{"formula": "hexagonal BaBi₂", "sg": "No. 191", "xc": "PET-MAD-S 1.6 (machine-learned potential)", "Hill-averaged shear modulus GH [GPa]": 9.37, "E_Hill [GPa]": 25.28, "elastic stiffness constant C11 [GPa]": 58.10, "elastic stiffness constant C12 [GPa]": 44.19, "elastic stiffness constant C13 [GPa]": 9.60, "elastic stiffness constant C33 [GPa]": 33.89}
{"formula": "orthorhombic SrEuAl₈", "sg": "No. 65", "xc": "PET-OMat-S (machine-learned potential)", "Hill-averaged shear modulus GH [GPa]": 25.19, "E_Hill [GPa]": 65.74}
{"formula": "tetragonal NaLaMn₂O₆", "sg": "No. 123", "xc": "MACE-MPA-0 (machine-learned potential)", "remark": "not the ground state", "Hill-averaged shear modulus GH [GPa]": 78.15, "E_Hill [GPa]": 198.9, "elastic stiffness constant C11 [GPa]": 268.0, "elastic stiffness constant C12 [GPa]": 87.17, "elastic stiffness constant C13 [GPa]": 91.65, "elastic stiffness constant C33 [GPa]": 235.8}
{"formula": "tetragonal InBAs₂", "sg": "No. 115", "xc": "PBE", "Hill-averaged shear modulus GH [GPa]": 41.37, "E_Hill [GPa]": 104.6, "elastic stiffness constant C11 [GPa]": 128.4, "elastic stiffness constant C12 [GPa]": 33.51, "elastic stiffness constant C13 [GPa]": 50.68, "elastic stiffness constant C33 [GPa]": 142.6}
{"formula": "trigonal CaZrMoO₆", "sg": "No. 149", "xc": "MACE-MPA-0 (machine-learned potential)", "Hill-averaged shear modulus GH [GPa]": 38.62, "E_Hill [GPa]": 100.8, "elastic stiffness constant C11 [GPa]": 205.2, "elastic stiffness constant C12 [GPa]": 105.6, "elastic stiffness constant C13 [GPa]": 46.07, "elastic stiffness constant C33 [GPa]": 82.91}
{"formula": "tetragonal RuFe₂Pd", "sg": "No. 123", "xc": "MACE-MPA-0 (machine-learned potential)", "Hill-averaged shear modulus GH [GPa]": 44.60, "E_Hill [GPa]": 122.8, "elastic stiffness constant C11 [GPa]": 185.5, "elastic stiffness constant C12 [GPa]": 169.0, "elastic stiffness constant C13 [GPa]": 159.3, "elastic stiffness constant C33 [GPa]": 167.7}
{"formula": "trigonal ZrSSe", "sg": "No. 156", "xc": "SevenNet-0+D3(BJ) (machine-learned potential)", "Hill-averaged shear modulus GH [GPa]": 22.18, "E_Hill [GPa]": 56.41, "elastic stiffness constant C11 [GPa]": 107.4, "elastic stiffness constant C12 [GPa]": 34.71, "elastic stiffness constant C13 [GPa]": 16.19, "elastic stiffness constant C33 [GPa]": 51.93}
{"formula": "tetragonal Hg₂ZnS₃", "sg": "No. 119", "xc": "Stillinger-Weber (force field)", "Hill-averaged shear modulus GH [GPa]": 21.68, "E_Hill [GPa]": 59.30, "elastic stiffness constant C11 [GPa]": 118.3, "elastic stiffness constant C12 [GPa]": 49.88, "elastic stiffness constant C13 [GPa]": 59.78, "elastic stiffness constant C33 [GPa]": 96.82}
{"formula": "trigonal RuIrCo", "sg": "No. 156", "xc": "SevenNet-l3i5 (machine-learned potential)", "Hill-averaged shear modulus GH [GPa]": 107.2, "E_Hill [GPa]": 282.7, "elastic stiffness constant C11 [GPa]": 509.0, "elastic stiffness constant C12 [GPa]": 260.0, "elastic stiffness constant C13 [GPa]": 106.1, "elastic stiffness constant C33 [GPa]": 419.0}
{"formula": "tetragonal LaNbC₂", "sg": "No. 123", "xc": "MACE-MPA-0 (machine-learned potential)", "Hill-averaged shear modulus GH [GPa]": 90.87, "E_Hill [GPa]": 232.2, "elastic stiffness constant C11 [GPa]": 284.8, "elastic stiffness constant C12 [GPa]": 128.7, "elastic stiffness constant C13 [GPa]": 94.34, "elastic stiffness constant C33 [GPa]": 364.3}
{"formula": "tetragonal Ba₂TaOsO₆", "sg": "No. 123", "xc": "MACE-MPA-0 (machine-learned potential)", "Hill-averaged shear modulus GH [GPa]": 67.06, "E_Hill [GPa]": 177.5, "elastic stiffness constant C11 [GPa]": 248.6, "elastic stiffness constant C12 [GPa]": 131.2, "elastic stiffness constant C13 [GPa]": 123.3, "elastic stiffness constant C33 [GPa]": 256.3}
{"formula": "trigonal InAlAsSb", "sg": "No. 156", "xc": "PBEsol", "Hill-averaged shear modulus GH [GPa]": 26.26, "E_Hill [GPa]": 67.83, "elastic stiffness constant C11 [GPa]": 92.61, "elastic stiffness constant C12 [GPa]": 39.45, "elastic stiffness constant C13 [GPa]": 28.28, "elastic stiffness constant C33 [GPa]": 111.2}
{"formula": "orthorhombic PtAg₃", "sg": "No. 58", "xc": "EAM (force field)", "Hill-averaged shear modulus GH [GPa]": 43.92, "E_Hill [GPa]": 119.1}
{"formula": "trigonal Pt₂HgS₃", "sg": "No. 164", "xc": "MACE-MPA-0 (machine-learned potential)", "Hill-averaged shear modulus GH [GPa]": 9.69, "E_Hill [GPa]": 27.46, "elastic stiffness constant C11 [GPa]": 119.9, "elastic stiffness constant C12 [GPa]": 54.32, "elastic stiffness constant C13 [GPa]": 35.08, "elastic stiffness constant C33 [GPa]": 54.56}
{"formula": "hexagonal SiGe", "sg": "No. 194", "xc": "MACE-MPA-0 (machine-learned potential)", "Hill-averaged shear modulus GH [GPa]": 21.51, "E_Hill [GPa]": 59.01, "energy per atom referenced to the Pmna structure [meV atom⁻¹]": 348.1}
{"formula": "Ga4P3Sb", "sg": "Amm2", "case": "on the lattice of In4P3Sb", "xc": "PBE", "Hill-averaged shear modulus GH [GPa]": 26.96, "E_Hill [GPa]": 52.76, "isotropic Poisson ratio (VRH)": -0.022, "polycrystalline longitudinal sound velocity [km s⁻¹]": 3.855, "transverse elastic wave velocity in the polycrystal [km s⁻¹]": 2.754, "ΘD (elastic) [K]": 289.5}
{"formula": "h-tungstia", "sg": "No. 191", "xc": "r²SCAN", "Hill-averaged shear modulus GH [GPa]": 122.9, "E_Hill [GPa]": 304.4, "energy per atom referenced to the P4/ncc structure [meV atom⁻¹]": 42.08, "isotropic Poisson ratio (VRH)": 0.239, "polycrystalline longitudinal sound velocity [km s⁻¹]": 7.452}
{"formula": "W3VGeSi7", "sg": "Cm", "xc": "PET-OMat-S (machine-learned potential)", "Hill-averaged shear modulus GH [GPa]": 149.3, "E_Hill [GPa]": 357.3, "isotropic Poisson ratio (VRH)": 0.197, "polycrystalline longitudinal sound velocity [km s⁻¹]": 6.705, "transverse elastic wave velocity in the polycrystal [km s⁻¹]": 4.120, "ΘD (elastic) [K]": 565.5}
{"formula": "orthorhombic WMo₂", "sg": "No. 69", "xc": "PET-MAD-S 1.6 (machine-learned potential)", "Hill-averaged shear modulus GH [GPa]": 107.1, "E_Hill [GPa]": 271.3, "isotropic Poisson ratio (VRH)": 0.266, "polycrystalline longitudinal sound velocity [km s⁻¹]": 5.066, "transverse elastic wave velocity in the polycrystal [km s⁻¹]": 2.860, "ΘD (elastic) [K]": 376.8}
{"formula": "rhombohedral HfNbO₄", "sg": "No. 166", "xc": "MACE-MPA-0 (machine-learned potential)", "Hill-averaged shear modulus GH [GPa]": 94.45, "E_Hill [GPa]": 254.1, "elastic stiffness constant C11 [GPa]": 404.5, "elastic stiffness constant C12 [GPa]": 185.8, "elastic stiffness constant C13 [GPa]": 239.5, "elastic stiffness constant C33 [GPa]": 324.0}
{"formula": "orthorhombic SnSi₃O₈", "sg": "No. 44", "xc": "SevenNet-l3i5 (machine-learned potential)", "Hill-averaged shear modulus GH [GPa]": 139.5, "E_Hill [GPa]": 350.4, "maximum zone-centre vibrational frequency of the computational cell [cm⁻¹]": 923.4, "total-energy difference E − E(ordered Cmmm) [meV atom⁻¹]": 8.399}
{"formula": "TiTaSi", "sg": "Ima2", "xc": "MACE-MPA-0 (machine-learned potential)", "Hill-averaged shear modulus GH [GPa]": 94.26, "E_Hill [GPa]": 240.2, "isotropic Poisson ratio (VRH)": 0.274, "polycrystalline longitudinal sound velocity [km s⁻¹]": 5.811, "transverse elastic wave velocity in the polycrystal [km s⁻¹]": 3.241, "ΘD (elastic) [K]": 427.7}
{"formula": "monoclinic lithium metathiogermanate (Li₂GeS₃)", "sg": "No. 9", "xc": "SevenNet-0 (machine-learned potential)", "Hill-averaged shear modulus GH [GPa]": 12.12, "E_Hill [GPa]": 31.60, "isotropic Poisson ratio (VRH)": 0.304, "polycrystalline longitudinal sound velocity [km s⁻¹]": 4.226, "transverse elastic wave velocity in the polycrystal [km s⁻¹]": 2.244, "ΘD (elastic) [K]": 270.6}
{"formula": "trigonal Cd₂HgSe₃", "sg": "No. 156", "xc": "PBEsol", "remark": "doubtful", "Hill-averaged shear modulus GH [GPa]": 13.67, "E_Hill [GPa]": 37.71, "elastic stiffness constant C11 [GPa]": 74.98, "elastic stiffness constant C12 [GPa]": 44.31, "elastic stiffness constant C13 [GPa]": 37.14, "elastic stiffness constant C33 [GPa]": 80.91}